DFT results

Within BEEF-vdW on rescaled rev-vdW-DF2 geometries, Ga in place of one Ta atom 0.6 Å below the N-terminated ε-TaN(10-11) surface (Ga relaxes off the site) (remark: the same calculation in rev-vdW-DF2 missed its lab check on pure metals) is found to have a substitutional impurity formation energy (μ_Ga set by gaseous GaH3 minus 3/2 H2, μ_Ta by bulk solid Ta) of -0.44 eV and a segregation energy E_seg with respect to the same type of site at a depth of 3.7 Å (negative if this site is favoured) of -3.31 eV. An O atom (bonded to 2 In and 2 Ga at 1.91 to 2.19 Å) in a-InGaO (In:Ga = 1:5) (quenched, defect-free, sample ID 6) was studied in LAK on r2SCAN geometries (remark: such values missed their lab check; a learned potential made the glass), where its NQCC C_Q for ¹⁷O equals 3.70 MHz. One He atom in non-crystalline Y2O3 (most favorable site in one cell, center to nearest glass atom 2.35 Å before insertion, shortest contact after insertion 2.45 Å for He–Y, no thermal motion) was studied in r2SCAN+rVV10 (remark: a learned potential made the glass), where its rigid-host harmonic ω_max of the guest equals 370 cm^-1, its harmonic wavenumber ν̃ of the 2nd highest guest mode in a rigid glass matrix equals 270 cm^-1 and its 3rd highest harmonic frequency from the guest-only partial Hessian equals 220 cm^-1. An O atom (neighbours Zn at 2.18 Å (which has 5 O), In at 2.18 Å (5 O), In at 2.19 Å (6 O), In at 2.41 Å (5 O); 3.36 Å from the defect) at an O vacancy with one H 2.8 Å away (charge -1; as H on metal; the missing O was bonded to 3 In and 1 Ga; the metals nearest to the vacant site are Ga at 1.4 Å, In at 2.0 Å, In at 2.5 Å, In at 3.6 Å and Ga at 3.9 Å) in amorphous InGaZnO_x (In/Ga/Zn molar ratio 3/1/1) was studied in LAK ΔSCF on r2SCAN geometries (remark: not checked against measurements; a learned potential made the glass; metals trap two of the electrons, and in HSE06 such forms are almost never as stable as charge +1; without the cell's charged background, about 0.2 eV higher per unit of positive charge), where its EB(O 1s) − ⟨EB(O 1s, defect-free film)⟩ equals -0.33 eV. Within HSE, a regular Hf atom (as a self-trapping site) near the interface of HfO2/SiO2 on Si0.75Ge0.25(001) strained to Si (2.8 Å into the amorphous HfO2 from interface 3, the second interface of SiO2 with HfO2, at a site bonded to 5 O) (remark: one site in one model) is found to have a total spin moment in charge state 0 of 0.00 Bohr magnetons. Within r²SCAN, an O atom (bonded to 3 Ga; to 2 Ga and 1 Zn without the defect; 1.54 Å from the defect) at an O vacancy (charge +2; the missing O was bonded to 2 Ga and 1 Zn; nearest metals Ga at 1.7 Å, Ga at 2.0 Å, Zn at 2.3 Å, Ga at 2.6 Å and Ga at 2.7 Å) in a-GaZnO (Ga:Zn = 1:1) (remark: not checked against measurements; a learned potential made the glass; without the cell's charged background, about 0.2 eV higher per unit of positive charge; with the core hole its sign may differ) is found to have an initial-state O 1s binding energy relative to the average for oxygen in the defect-free film of 0.63 eV and an initial-state chemical shift of the O 1s XPS binding energy from the same atom's defect-free value of 0.70 eV. Within HSE06//r2SCAN+rVV10, the removal of one surface atom as SiBr2(g) on initially bare Si(111)-(2×2) adatom–rest-atom surface after adsorption of 3.9 HBr per nm² (1.53 nm² supercell) (remark: not checked against measurements; a rebuilt layer, which a real surface needn't reach; an upper bound) is found to have an E_rem, lowest value among the sites found, any ligands sourced from the surface of 3.66 eV. Within r²SCAN, P-4m2 InAlP2 with 6.8×10²⁰ Be atoms/cm³ occupying 6.25% of the In positions (periodically doped ordered alloy, neutral impurities, r2SCAN cell parameters from before doping, excluding SOC) (remark: not checked against measurements) is found to have a height of the valence-band maximum (VBM) above the Fermi energy of 0.198 eV and a conduction band minimum relative to the Fermi level of 2.135 eV. W_Hf in HfO2 [Pca2_1, #29] (charge -2, spin 1, about C1 symmetry, nucleus: W with 6 O at 2.09 to 2.32 Å and 1 Hf at 2.88 Å, part of the defect and with the most spin) was studied in DD-PBE0 on HSE06 geometries (remark: transition-metal guests' couplings missed their lab check; this charge is never the stable one; the electron may be partly the host's own; the orbital term is left out, and may be large; the isotropic part lacks core polarization), where its axial hyperfine parameter b for ¹⁸³W (with A∥ = a + 2b) equals 7.32 MHz. SiC [P63mc] (wurtzite structure, in shear on (0001) along [1-100], other stresses relaxed) was studied in GGA-PBEsol (remark: the same calculation in r2SCAN missed its lab check), where its ideal shear strength (first maximum of the true stress) equals 31.8 GPa. Within rev-vdW-DF2, CH3CCH* → CH3CC* + H*, Al/Cu-terminated η2-CuAl(001), axes b < c < a is found to have a TS C···H distance (bond cleavage) of 1.83 Å, an abs(ν_imag) at the TS, rigid slab of 678 cm^-1, a net Bader charge of the adsorbate at the transition state of -2.01 e and a ZPVE correction to the forward barrier height of -0.17 eV. Within LAK on r2SCAN geometries, an O atom (bonded to 3 In at 2.15 to 2.19 Å) in a-InZnO (In:Zn = 2:1) (quenched, defect-free, sample ID 7) (remark: such values missed their lab check; a learned potential made the glass) is found to have a NQCC C_Q for ¹⁷O of 2.81 MHz. Within LDA, a bilayer of boron phosphide on WSSe (S-W-Se from the bottom) in AbA Ba stacking (sites lettered from the bottom, anions in capitals, strained to a common lattice) (remark: not checked against measurements) is found to have a valence-band maximum (VBM) vs. vacuum above the slab of -5.285 eV and a conduction band edge Ec relative to the vacuum level on the upper side of -4.503 eV. The reaction SnH3* → SnH2* + H* (decomposition of an adsorbed fragment; the group's H moves to a surface Ge atom that is two bonds from its site, and its Sn atom bonds to a surface Ge atom that is two bonds from its site) at the two atoms of one dimer (Ge-SnH3 and Ge-H) on otherwise bare Ge(001)-(2×1) (2.56 nm² supercell) was studied in r2SCAN+rVV10 (remark: a state with two lone dangling bonds may have a lower, spin-polarized form), where its change in zero-point energy on reaction equals 0.02 eV. Within GGA-PBEsol, B_i in TaSi2 [P6_222, #180] (remark: not checked against measurements) is found to have an E_f − E_f,min for B sites, Si-rich limit bounded by zero native defect formation energy of 0.53 eV. Within collision-limit rate theory on PW6B95-D3(BJ)//ωB97X-D3(BJ), the homogeneous gas-phase protolytic reaction between HfH3I and H2 producing HfH4 and HI (remark: the same calculation in ωB97M-V missed its lab check on rates; no saddle was found, and the real rate may be far lower) is found to have a log10 k∞ at 100 °C (upper limit, k∞ in cm³ molecule⁻¹ s⁻¹) of -36.4, a log10 k∞ at 200 °C (upper limit, k∞ in cm³ molecule⁻¹ s⁻¹) of -30.6, a log10 k∞ at 300 °C (upper limit, k∞ in cm³ molecule⁻¹ s⁻¹) of -26.9 and a log10 k∞ at 400 °C (upper limit, k∞ in cm³ molecule⁻¹ s⁻¹) of -24.2. Within r²SCAN, an asymmetric 82-degree grain boundary with boundary planes (-5 5 -6) and (2 1 -1) in theta-phase CuAl2 is found to have an excess volume per unit area of 0.12 Å. Within harmonic transition-state theory on rev-vdW-DF2, the reaction Ir(EtCp)(cod)* → Ir(cyclo[C(CHCH3)CHCHCHCH])(cod)* + H* on Ir(211) precovered with 1.1 (EtCp) per nm² (1.82 nm² cell, cod: 1,5-cyclooctadiene) (remark: this method missed its lab check on clean surfaces' barriers; the layer rearranges into a higher form than its reference, and a lower one may exist; an adsorbate's ring lies on the surface, and has nearly left its metal; the search may have missed a lower arrangement of the layer; may be too fast, as any rise to the separated fragments isn't counted) is found to have a 200 °C forward rate constant, log10(k/s⁻¹) of 6.2, a 300 °C forward rate constant, log10(k/s⁻¹) of 7.4 and a 400 °C forward rate constant, log10(k/s⁻¹) of 8.3. Within LAK on r2SCAN geometries, a Ga atom (bonded to 4 O; 3.96 Å from the defect) at an O vacancy holding one H (charge +1; as H on metal; the missing O was bonded to 4 Zn; nearest metals Zn at 2.0 Å, Zn at 2.0 Å, Zn at 2.9 Å, Zn at 2.9 Å and Zn at 3.3 Å) in amorphous InGaZnO_x (In/Ga/Zn molar ratio 1/3/6) (remark: such values missed their lab check; a learned potential made the glass; the sign means little, as η is near 1) is found to have a quadrupole interaction constant C_Q of the ⁷¹Ga nucleus of 9.8 MHz. the gas-phase protolysis SnClI3 + HI → SnI4 + HCl was studied in ωB97M-V//ωB97X-D3(BJ), where its Eckart tunnelling factor κ at 100 °C for the highest TS equals 1.3, its Eckart tunnelling factor κ at 200 °C for the highest TS equals 1.2, its Eckart tunnelling factor κ at 300 °C for the highest TS equals 1.1 and its Eckart tunnelling factor κ at 400 °C for the highest TS equals 1.1. Within rev-vdW-DF2, the transition state for diffusion of H into the Si-terminated Mo3Si(110) surface (the most weakly bound atom of an adsorbed layer of 10.3 H atoms/nm² (7 per cell), with the others left on the surface, between its most stable site on the surface and that up to 2.15 Å deep) is found to have a vertical position of H above the clean surface's outermost atoms of -0.21 Å, a d_min(H–Mo) of 1.78 Å, a d_min(H–Si) of 1.80 Å, a r(H–H) to the nearest neighbouring H atom of 1.94 Å, a distance d_H–H to the nearest neighbouring H of the overlayer of 1.94 Å and a QTAIM charge of H of -0.44 e. Ag on Zn's site next to Na on Zn's site in wurtzite ZnO [P63mc] (charge 0, spin 1, about Cs symmetry, nucleus: Zn with 4 O at 1.95 to 1.96 Å, 3.35 Å from the atom with the most spin, mean of 2 alike) was studied in PBEsol on HSE06 geometries (remark: the sign means little, as η is near 1), where its ⁶⁷Zn quadrupolar coupling constant CQ equals 5.47 MHz. A surface O atom (bonded to H and 3 La, and to Al of the adsorbate; 0.1 Å above the adsorbate-free surface's top heavy atom) beside the adsorbed product of the step O-H* + O-AlMeCl* → (O)2AlCl* + CH4 (earlier: AlMe2Cl monomer binds at O-H and loses Me as CH4) on (0001) face of hexagonal-phase La2O3 after hydroxylation, with OH at an areal density of 10.0 nm⁻² (at a coverage of 0.83/nm²) was studied in r2SCAN on r2SCAN+rVV10 geometries (remark: one of several forms of this termination; the surface is metastable, as it has a lower form; the product may have lower forms; a little less sure, as it converged slowly), where its O Bader charge (core-hole state, incl. hole charge) equals -0.88 e. Ca_Al in zincblende AlP was studied in DD-RSH-CAM (remark: this method missed its lab check on levels), where its ZPL of the conduction-band-to-defect transition (initial charge state 0) equals 1.77 eV, its Franck-Condon shift dFC for capture of an electron by a center of charge 0 equals 0.36 eV, its mean energy of the phonons coupled to electron capture by a center of charge 0 equals 34 meV, its HR factor S, lower limit (e⁻ capture, charge state 0) equals 10.6, its classical barrier for nonradiative electron capture in the 0 charge state equals 1.39 eV and its emission peak energy for radiative electron capture in charge state 0 equals 1.41 eV. Within transition-state theory on PBEsol with r2SCAN+rVV10's prefactor, a single Cu atom adsorbed on the Ag(111) surface at a biaxial tensile strain of 1.5% (remark: not checked against measurements; only a scale, as the barrier is under 3 kT) is found to have a hopping rate per path in the easiest direction at 100 °C of 1.2e+11 s⁻¹, a hopping rate per path in the easiest direction at 250 °C of 2.8e+11 s⁻¹ and a hopping rate per path in the easiest direction at 400 °C of 4.3e+11 s⁻¹. Within RPBE//rev-vdW-DF2, the reaction Ru(cyclo[CCHCHCHCHCH])(chd)* → Ru(chd)* + cyclo[CCHCHCHCHCH]* on Al/Ru-terminated RuAl(110) (chd: 1,3-cyclohexadiene) (remark: this method puts whole depositions too far uphill; an adsorbate's ring lies on the surface, and has nearly left its metal) is found to have a reaction energy at infinite separation of the adsorbed species of 0.32 eV. Au_i diffusion in Ti3SiC2 [P6_3/mmc, #194] was studied in r²SCAN, where its Bader charge on Au in the most stable configuration equals -1.70 e, its local magnetic moment on Au in the most stable configuration equals 0 Bohr magnetons, its relaxation volume in the lowest-energy state equals 16.2 Å3, its minimum Au-Si distance in the ground state equals 2.32 Å and its minimum Au-Ti distance in the ground state equals 2.55 Å. The Si_Ga–Si_Ga complex in zincblende GaP (charge +1, C2v symmetry, local vibrational mode: the 3rd highest of 6, shared by the defect's Si and Si) was studied in r²SCAN (remark: a nearby empty level may soften the modes too much), where its Δω_harm (²⁸Si → ³⁰Si, both defect Si atoms) equals -8.1 cm^-1. the surface reaction SiF(CH3)2_ads → SiFCH3_ads + CH3_ads over Pt(111) was studied in RPBE//rev-vdW-DF2, where its barrier height from the adsorbed reactant to the transition state equals 0.60 eV. Within LDA, perovskite-phase SrTiO3 with Ba occupying 1 of the Sr sites and Hf occupying 1 of the Ti sites in 8 formula units (one quasi-random cell, stress-free, space group R3, pseudocubic axes a ≤ b ≤ c) (remark: the same calculation in PBEsol on the r2SCAN+rVV10 structure missed its lab check) is found to have a clamped-ion permittivity ε∞,a of 5.93, an ε^∞_bb of 5.93 and an ε^∞_cc of 5.93. The reaction Hf-O + HCl → Hf-Cl + H-O of one molecule with one Hf-O bond in non-crystalline Hf2Si2O5N2 (representative scissile bond of 1.97 Å, attacked Hf center bearing 4 O and 2 N, departing O 2-fold coordinated by Hf with a bond angle of 132°) was studied in PBE0-D3(BJ) on r2SCAN+rVV10 geometries (remark: a learned potential made the glass), where its computed Eg(Γ) before the molecule arrives equals 4.96 eV. a V_N–O complex near the Si3N4/polar GaN interface (interface 2 (Si3N4 on N-polar GaN(000-1)), 6.0 Å into the GaN) was studied in HSE (remark: one site in one model; not checked against measurements), where its energy change upon passivation, with atoms supplied by or released as O2 molecules and the Fermi energy at the center of the GaN bandgap (negative when exothermic) equals -5.13 eV and its passivation reaction energy (negative if exothermic) from H2O, releasing H2 (Fermi level at mid-gap of GaN) equals -2.52 eV.